DFT results

Mg2 Nb2 Ni1 O8 (C2/c), calculated at 600 K / r2SCAN+U / frequency at which the normalised accumulated lattice thermal conductivity reaches 50% 74 cm⁻¹ / frequency at which the normalised accumulated lattice thermal conductivity reaches 90% 319 cm⁻¹
Ga1 Ni1 Se8 V3 (R3m), calculated at 600 K / r2SCAN / frequency at which the normalised accumulated lattice thermal conductivity reaches 50% 34 cm⁻¹ / frequency at which the normalised accumulated lattice thermal conductivity reaches 90% 71 cm⁻¹
Mg5Se4S (Immm), at 300 K / r2SCAN / frequency at which the normalised accumulated lattice thermal conductivity reaches 50% 45 cm⁻¹ / frequency at which the normalised accumulated lattice thermal conductivity reaches 90% 127 cm⁻¹
Ge1 Hf1 S3 (Pnma), calculated at 300 K / r2SCAN+rVV10 / frequency at which the normalised accumulated lattice thermal conductivity reaches 50% 52 cm⁻¹ / frequency at which the normalised accumulated lattice thermal conductivity reaches 90% 114 cm⁻¹
O9 Pt3 Sr2 (I23), calculated at 300 K / r2SCAN / frequency at which the normalised accumulated lattice thermal conductivity reaches 50% 42 cm⁻¹ / frequency at which the normalised accumulated lattice thermal conductivity reaches 90% 112 cm⁻¹
Ca3 La1 O6 Rh1 (R$\bar{3}$c), calculated at 300 K / r2SCAN / frequency at which the normalised accumulated lattice thermal conductivity reaches 50% 74 cm⁻¹ / frequency at which the normalised accumulated lattice thermal conductivity reaches 90% 288 cm⁻¹
Hf3 O8 Si1 (P$\bar{4}$3m), calculated at 300 K / r2SCAN / frequency at which the normalised accumulated lattice thermal conductivity reaches 50% 73 cm⁻¹ / frequency at which the normalised accumulated lattice thermal conductivity reaches 90% 305 cm⁻¹
S2 Se1 Y2 (Immm), calculated at 600 K / r2SCAN+rVV10 / frequency at which the normalised accumulated lattice thermal conductivity reaches 50% 66 cm⁻¹ / frequency at which the normalised accumulated lattice thermal conductivity reaches 90% 157 cm⁻¹